DFT results

At the BEEF-vdW level, SrCaLaFe₃O₉ in #156 (remark: doubtful: the cell and its end members may not have kept one structure) shows an energy of mixing from Sr2LaFe3O9 and Ca2LaFe3O9 in the P-3m1 structure of 1.106 meV/atom.